Simulation summary

PBEsol ΔSCF on r2SCAN+rVV10 geometries predicts that a surface Zn atom (bonded to H and 3 O; 1.1 Å below the adsorbate-free surface's top heavy atom) beside reacted SiH3(NiPr2) (split into C6H16NSi (on O) and H (on Zn)) on hydroxylated wurtzite ZnO(0001) (5.6 bridging OH/nm²) (coverage 0.92 per nm²) (remark: its lab check passed, but had no case like this; the slab has an unscreened polarization field; the slab's own field lowers the top's lines by roughly 0.2 eV against the substrate's; its calibration, in a metal, may not carry over; other products may be lower) has a core-level Zn 2p3/2 binding energy (from the vacuum level of the adsorbate-free surface, calibrated to one measured line) of 1024.09 eV. PBEsol ΔSCF on r2SCAN+rVV10 geometries predicts that a Zn atom (bonded to 2 C, and to 2 Ni and Si of the surface) of intact adsorbed ZnEt2 on pristine NiSi(010) in the Pnma setting with b as the smallest lattice parameter (coverage 0.44 per nm²) (remark: its lab check passed, but had no case like this; the thin slab distorts; the surface is metastable, as it has a lower form; its calibration, in a metal, may not carry over; at best metastable, as a reacted form is lower) has a core-level Zn 2p3/2 binding energy (from the Fermi level, calibrated to one measured line) of 1021.40 eV. PBEsol ΔSCF on r2SCAN+rVV10 geometries predicts that a surface Zn atom (bonded to 3 S, and to N of the adsorbate; 2.0 Å below the adsorbate-free surface's top heavy atom) beside reacted aniline (bonded to the surface, from which H2S came loose) on zb-ZnS(110) with one H<sub>2</sub>S per outermost Zn, 1/3 dissociated into SH + H (coverage 0.82 per nm²) (remark: its lab check passed, but had no case like this; the surface is metastable, as it has a lower form; its calibration, in a metal, may not carry over; other products may be lower) has a core-level Zn 2p3/2 binding energy (from the vacuum level of the adsorbate-free surface, calibrated to one measured line) of 1026.64 eV. PBEsol ΔSCF on r2SCAN+rVV10 geometries predicts that a surface Zn atom (bonded to 5 O; 3.2 Å below the adsorbate-free surface's top heavy atom) beside the adsorbed product of the step O-H* + O-AlMeCl* → (O)2AlCl* + CH4 (earlier: AlMe2Cl monomer binds at O-H and loses Me as CH4) on InGaZnO<sub>4</sub> (amorphous, 6.9 surface OH per nm²) (coverage 0.86 per nm²) (remark: its lab check passed, but had no case like this; one small patch, and a learned potential made the glass; the surface is metastable, as it has a lower form; its calibration, in a metal, may not carry over; the product may have lower forms) has a core-level Zn 2p3/2 binding energy (from the vacuum level of the adsorbate-free surface, calibrated to one measured line) of 1025.93 eV.